Relaxed structures from a DFT study of the etch step F(g) → F (on its neighbour Ge), with none of the surface's bonds parted (the first reaction of F• near the Ge-Ge back bond of (*Ge)(*Si)GeF2; once the site has reacted with 1 F2) on Si0.5Ge0.5(100)-(2×1), with one F on each dimer atom

They can include metastable forms and reference structures, such as a clean host or a free molecule. Learned potentials proposed many of the starting structures, and made any amorphous part.

A slab (F11Ge28H16Si28), relaxed in r2SCAN+rVV10 with the first 32 atoms held:
83
Lattice="11.0667 0 0 0 11.0667 0 0 0 25" pbc="T T F"
H 3.598 0.842 6.015
H 9.121 0.841 6.005
H 4.704 1.916 6.021
H 10.257 1.954 6.036
H 0.807 3.582 6.037
H 6.372 3.599 6.016
H 1.93 4.685 6.029
H 7.483 4.721 6.046
H 9.133 6.326 6.044
H 3.584 6.371 6
H 4.724 7.489 6.036
H 10.237 7.505 6.044
H 0.831 9.102 6.049
H 6.342 9.119 6.042
H 1.928 10.234 6.016
H 7.467 10.225 6.018
Ge 2.767 0 6.959
Ge 8.3 0 6.959
Si 0 2.767 6.959
Ge 5.533 2.767 6.959
Ge 2.767 5.533 6.959
Si 8.3 5.533 6.959
Si 0 8.3 6.959
Si 5.533 8.3 6.959
Si 1.383 1.383 8.343
Ge 6.917 1.383 8.343
Si 4.15 4.15 8.343
Ge 9.683 4.15 8.343
Si 1.383 6.917 8.343
Si 6.917 6.917 8.343
Ge 4.15 9.683 8.343
Ge 9.683 9.683 8.343
Si 2.738 2.788 9.676
Si 0.024 5.541 9.721
Ge 5.557 5.511 9.734
Si 8.279 8.283 9.693
Si 5.536 11.051 9.726
Ge 11.062 0.047 9.764
Ge 8.315 2.769 9.812
Ge 2.765 8.27 9.751
Ge 4.107 1.365 11.032
Si 1.398 9.697 11.048
Si 1.373 4.138 11.07
Si 6.975 4.214 11.135
Ge 9.611 6.868 11.068
Ge 6.909 9.655 11.119
Si 9.703 1.403 11.212
Ge 4.192 6.913 11.204
Ge 5.553 2.771 12.397
Ge 11.062 8.344 12.389
Si 2.711 11.039 12.428
Si 0.028 2.819 12.527
Ge 2.744 5.457 12.575
Si 8.127 5.697 12.575
Si 5.573 8.31 12.621
Ge 8.314 11.04 12.614
Si 1.419 1.389 13.789
Ge 9.632 4.255 13.802
Si 4.155 9.79 13.808
Ge 4.257 4.127 13.947
Ge 1.262 6.898 13.865
Si 9.752 9.621 13.899
Ge 6.855 1.408 13.958
Si 6.75 7.203 14.379
Si 11.025 0.107 15.112
Ge 3.277 2.208 15.109
Ge 7.768 3.374 15.131
Ge 2.918 8.175 15.131
Si 5.012 0.449 15.163
Si 6.038 5.117 15.229
Si 10.577 5.966 15.172
Ge 8.934 7.763 15.21
F 3.95 6.773 15.405
F 6.116 8.271 15.498
F 9.995 1.118 15.782
F 0.785 10.463 16.259
F 11.037 5.52 16.624
F 5.348 0.02 16.652
F 2.729 2.588 16.716
F 8.195 3.021 16.778
F 5.666 5.162 16.776
F 2.596 8.603 16.759
F 8.817 8.316 16.86
